Calculated properties

Crystal  Symmetry  System  Functional  Remark  Result
Cu$_3$PSSe$_3$  Cm  -  r2SCAN  without LO-TO splitting  highest phonon wavenumber at q = 0 (without LO–TO splitting) 406 cm-1
gold nickel sulfide AuNiS$_2$  R$\bar{3}$m  -  r2SCAN  -  minimum optical phonon frequency ω$_{min}$ at the Γ point (imaginary modes negative) 85.53 cm-1
indium gallium aluminum antimonide In$_3$GaAl$_2$Sb$_6$  Pmm2  -  mBEEF  -  m$_h$* (harmonic average over directions) 0.074 m0
intermetallic Nb$_5$Fe  Cmmm  -  HISS  without LO-TO splitting  highest phonon wavenumber at q = 0 (without LO–TO splitting) 261 cm-1
ordered PbGe$_{0.5}$Sn$_{0.5}$  Pmm2  at p = 1.5 GPa  MACE-MPA-0 (machine-learned potential)  -  volume per atom 34.3 Å³/atom
CaHOBr  P63mc  -  HSE06  -  calculated minimum vertical band gap 5.684 eV
Ag$_2$MgGeS$_4$  I$\bar{4}$  -  MACE-MPA-0 (machine-learned potential)  -  c$_{44}$ 21.46 GPa; Poisson's ratio (Hill) 0.374; v$_L$ (polycrystal) 4.236 km/s; transverse elastic wave velocity in the polycrystal 1.901 km/s; Debye temperature from elastic wave velocities 224.4 K
intermetallic AuAg$_5$  P$\bar{6}$2m  -  SCAN  doubtful: it includes the strain energy of another functional's geometry  heat of formation -0.04 eV atom⁻¹